Computed values

compound  case  functional  remark  core-level Zr 3d5/2 binding energy (from the vacuum level of the adsorbate-free surface, calibrated to one measured line) [eV]
hydroxylated (-111) surface of monoclinic ZrO₂ with 4.5 bridging OH groups per nm²  Zr atom (in C2H7NOZr; bonded to O and N, and to 3 O of the surface) of the adsorbed product of the step (O)2Zr(NMe2)2* + H2O → (O)2Zr(NMe2)(OH)* + HNMe2 (earlier: Zr(NMe2)4 binds at O-H and loses NMe2 as HNMe2, then the grafted group loses NMe2 as HNMe2 to another O-H), θ = 0.75 nm⁻²  HSE06 ΔSCF on r2SCAN+rVV10 geometries  its lab check passed, but had no case like this; its calibration, in a metal, may not carry over; the product may have lower forms; less sure for a transition metal in a compound  185.74